CaCuPtSi2 in I-4m2, -1.2% biaxial strain in the (001) plane by rVV10 → electronic DOS in a window of about ±0.2 eV centered on the Fermi energy 0.473 states/eV per atom, total energy per atom referenced to zero strain 2.280 meV atom⁻¹, mean in-plane stress σ∥ (positive = tensile) -1.725 GPa
S2Se3TeZn6 in #1, -0.75% uniaxial strain along [001] by DFT-r2SCAN → computed min. direct gap 1.917 eV
GeHfMo in #62, -1% biaxial strain in the (010) plane by DFT-r2SCAN → lowest optical-branch frequency at the BZ center (negative for an imaginary mode) 88.16 1/cm
RhSY in #216 by DFT-HSE06 → computed min. direct gap 0.301 eV
CdHgS3SeZn2 in #38, +1.5% biaxial strain in the (100) plane by ωB97X → computed min. direct gap 5.873 eV, total energy per atom referenced to zero strain 3.117 meV atom⁻¹, mean in-plane stress σ∥ (positive = tensile) 1.786 GPa
Au5Se in P-62m by DFT-PBEsol → cell volume per atom 17.5 Å3/atom
CaLuNi2As2 in P-3m1 by PET-OMat-S (machine-learned potential) → formation enthalpy -0.92 eV/atom
Li2ScSe4Y in #10 by WC → formation enthalpy -1.68 eV/atom